Simulation summary

According to r2SCAN+rVV10, orthorhombic C$_{10}$H$_{12}$AgF$_{4}$N$_{2}$NbO$_{3}$ in #67 has an O 2p PDOS per atom integrated over occupied states of 4.9, a centroid of the occupied O 2p PDOS (E$_{VBM}$ = 0) of -4.05 eV, a N 2p PDOS per atom integrated over occupied states of 3.6, a centroid of the occupied N 2p PDOS (E$_{VBM}$ = 0) of -5.32 eV, a H 1s PDOS per atom integrated over occupied states of 0.6 and a centroid of the occupied H 1s PDOS (E$_{VBM}$ = 0) of -6.75 eV.
At the r2SCAN level, monoclinic La$_{3}$Au$_{4}$Zn$_{2}$ intermetallic in #12 shows a Zn 3d PDOS per atom integrated over occupied states of 10 and an occupied Zn 3d band center relative to the Fermi level of -7.49 eV.
According to r2SCAN, monoclinic palladium gold antimonide (Pd$_{8}$AuSb$_{2}$) in #12 has a Pd 4d PDOS per atom integrated over occupied states of 9.4, an occupied Pd 4d band center relative to the Fermi level of -2.73 eV, an Au 5d PDOS per atom integrated over occupied states of 9.7, an occupied Au 5d band center relative to the Fermi level of -3.98 eV, a Sb 5s PDOS per atom integrated over occupied states of 1.6 and an occupied Sb 5s band center relative to the Fermi level of -10.21 eV.
At the r2SCAN+rVV10 level, orthorhombic Tl$_{2}$PbAt$_{4}$ in #65 shows a Pb 6p PDOS per atom integrated over occupied states of 1.6, a centroid of the occupied Pb 6p PDOS (E$_{VBM}$ = 0) of -2.99 eV, an At 6p PDOS per atom integrated over occupied states of 5.2 and a centroid of the occupied At 6p PDOS (E$_{VBM}$ = 0) of -1.99 eV.
According to r2SCAN, monoclinic palladium gallium phosphide (Pd$_{8}$Ga$_{2}$P) in #12 has a P 3p PDOS per atom integrated over occupied states of 3.4 and an occupied P 3p band center relative to the Fermi level of -5.39 eV.
According to r2SCAN, orthorhombic SrPdAg intermetallic in #63 has a Pd 4d PDOS per atom integrated over occupied states of 9.7, an occupied Pd 4d band center relative to the Fermi level of -2.52 eV, an Ag 4d PDOS per atom integrated over occupied states of 9.9 and an occupied Ag 4d band center relative to the Fermi level of -4.87 eV.
According to r2SCAN+rVV10, monoclinic Rb$_{6}$OI$_{2}$Cl$_{2}$ in #12 has a Cl 3p PDOS per atom integrated over occupied states of 5.8 and a centroid of the occupied Cl 3p PDOS (E$_{VBM}$ = 0) of -3.52 eV.
According to r2SCAN, orthorhombic zirconium tantalum nitride (ZrTa$_{2}$N$_{4}$) in #63 has a Zr 4d PDOS per atom integrated over occupied states of 2.1, an occupied Zr 4d band center relative to the Fermi level of -5.31 eV, a Ta 5d PDOS per atom integrated over occupied states of 2.9, an occupied Ta 5d band center relative to the Fermi level of -5.39 eV, a N 2p PDOS per atom integrated over occupied states of 4.2 and an occupied N 2p band center relative to the Fermi level of -5.45 eV.
According to r2SCAN, PbSb2O6-type SrSb2O6 in P-31m has a Sb 5s PDOS per atom integrated over occupied states of 0.7, a centroid of the occupied Sb 5s PDOS (E$_{VBM}$ = 0) of -7.26 eV, a Sb 5p PDOS per atom integrated over occupied states of 1.1, a centroid of the occupied Sb 5p PDOS (E$_{VBM}$ = 0) of -3.85 eV, an O 2p PDOS per atom integrated over occupied states of 5.1 and a centroid of the occupied O 2p PDOS (E$_{VBM}$ = 0) of -1.72 eV.
At the r2SCAN level, SrAl2SiO6 in C2/c shows an Al 3p PDOS per atom integrated over occupied states of 0.7, a centroid of the occupied Al 3p PDOS (E$_{VBM}$ = 0) of -3.29 eV, a Si 3p PDOS per atom integrated over occupied states of 0.9, a centroid of the occupied Si 3p PDOS (E$_{VBM}$ = 0) of -4.64 eV, an O 2p PDOS per atom integrated over occupied states of 5.2 and a centroid of the occupied O 2p PDOS (E$_{VBM}$ = 0) of -2.51 eV.
According to r2SCAN, tetragonal Mn$_{3}$Ni$_{12}$In intermetallic in #123 has a Mn 3d PDOS per atom integrated over occupied states of 5.7, an occupied Mn 3d band center relative to the Fermi level of -2.54 eV, a Ni 3d PDOS per atom integrated over occupied states of 8.8, an occupied Ni 3d band center relative to the Fermi level of -2.02 eV, an In 5s PDOS per atom integrated over occupied states of 1.3 and an occupied In 5s band center relative to the Fermi level of -6.81 eV.
At the r2SCAN level, orthorhombic vanadium iron silicide (VFe$_{6}$Si$_{5}$) in #71 shows a V 3d PDOS per atom integrated over occupied states of 4.0, an occupied V 3d band center relative to the Fermi level of -3.34 eV, a Fe 3d PDOS per atom integrated over occupied states of 7.2, an occupied Fe 3d band center relative to the Fermi level of -2.49 eV, a Si 3p PDOS per atom integrated over occupied states of 2.9 and an occupied Si 3p band center relative to the Fermi level of -5.68 eV.